First-principles data

aluminum–yttrium co-doped tetragonal HfO$_{2}$ (P42/nmc), on 3.12% and 3.12% of cation sites respectively, with 1.56% of O sites vacant as compensation, unstressed, disorder represented by a single Hf$_{30}$AlYO$_{63}$ quasirandom cell by HSE06 on r²SCAN+rVV10 geometries (remark: not checked against measurements; the tetragonal cell is distorted, and is tetragonal only on average) -> calculated bandgap energy (counting any defect levels) 6.11 eV
O vacancy near the interface of a HfO$_{2}$ and SiO$_{2}$ bilayer on Si(001), HfO$_{2}$ outermost, d = 2.8 Å on the amorphous HfO$_{2}$ side of interface 3 (second SiO$_{2}$/HfO$_{2}$ interface), coordinated by 4 Hf by HSE06 (remark: one site in one model; the defect moves or rebonds away from this site; a lower structure may be missing; this method missed its lab check) -> thermodynamic charge-state transition energy (+2/0) from the top of the silicon valence band 0.74 eV, trap level depth E$_{c}$ − E$_{t}$ for the +2/0 transition, relative to E$_{c}$ of silicon 0.38 eV, trap energy E$_{T}$ − E$_{V}$ for the +2/0 transition, with respect to the a-HfO$_{2}$ valence band 3.96 eV, (+2/0) charge transition level below the CBM of amorphous HfO$_{2}$ 1.59 eV, trap energy E$_{T}$ − E$_{V}$ for the +2/0 transition, with respect to the a-SiO$_{2}$ valence band 4.60 eV, (+2/0) charge transition level below the CBM of amorphous SiO$_{2}$ 2.87 eV
NH$_{2}$ adsorbed on Cl-precovered Rh(211) with 5.6 Cl atoms per nm², lateral cell area: 1.07 nm² by optB88-vdW//rev-vdW-DF2 (remark: the same calculation in rev-vdW-DF2 missed its lab check on clean surfaces) -> formation energy w.r.t. NH$_{3}$(g) + H$_{2}$(g) -0.41 eV, adsorption energy difference from the bare surface (positive if weaker) 0.58 eV
TiAlN$_{2}$ (space group I4$_{1}$/amd, tetragonal), vacancy-assisted Os migration, ordered compound, not a random alloy, X_N–V_N pair (X = migrating atom) by PBEsol on r²SCAN geometries (remark: the same calculation in r2SCAN missed its lab check; diffusion in real samples may be far faster) -> diffusion activation energy at the equilibrium vacancy concentration, N$_{2}$ reference 6.00 eV
alpha-quartz silica, $\mathrm{C_{Si}}$–$\mathrm{Zr_{Si}}$ complex, charge +1, spin 1/2, about C1 symmetry, nucleus: Si with 4 O at 1.60 to 1.63 Å, 3.4 Å from the atom with the most spin by HSE06 (remark: the isotropic part lacks core polarization) -> smallest-magnitude principal value of the ²⁹Si hyperfine tensor 0.54 MHz, ²⁹Si A-tensor principal component of second-largest magnitude 1.99 MHz, silicon-29 hyperfine interaction along the principal axis of strongest coupling 2.13 MHz
germanium (Ge), $\mathrm{Sb_{Ge}}$–$\mathrm{V_{Ge}}$ complex, at the measured lattice, charge 0, spin 1/2, about Cs symmetry, nucleus: Ge with 3 Ge at 2.47 Å, with the most spin by HSE06 (remark: the isotropic part lacks core polarization) -> isotropic ⁷³Ge hyperfine constant -170 MHz, ⁷³Ge dipolar hyperfine constant T (A∥ = a$_{iso}$ + 2T) -19.9 MHz
bare WC(0001), ending in W, ordered monolayer of the phosphonic acid C8H19O3P (R-PO(OH)2 → RPO3H* + ½ H2, R = octyl) by BEEF-vdW on rev-vdW-DF2 geometries (remark: not checked against measurements; a small difference, which magnifies errors) -> reaction energy ΔE$_{r}$ per molecule inserted into the monolayer (from 3.42 to 3.90 molecules/nm², negative if downhill) -3.4 eV, reaction energy ΔE$_{r}$ per molecule inserted into the monolayer (from 3.90 to 4.55 molecules/nm², negative if downhill) -3.4 eV
amorphous InGaZnO4 (cooled at 3 K/ps), O atom (bonded to 2 In, 1 Ga and 1 Zn; 2.67 Å from the defect) at an O vacancy with one H 2.3 Å away (charge -1; as H on metal; the missing O was bonded to 2 In and 1 Ga; the metals nearest to the vacant site are Ga at 1.4 Å, In at 1.8 Å, In at 2.2 Å, Ga at 3.3 Å and Zn at 3.5 Å) by HSE06 on r²SCAN geometries (remark: such values missed their lab check; a learned potential made the glass; metals trap two of the electrons, and in HSE06 such forms are almost never as stable as charge +1) -> oxygen-17 quadrupolar coupling C_Q -3.52 MHz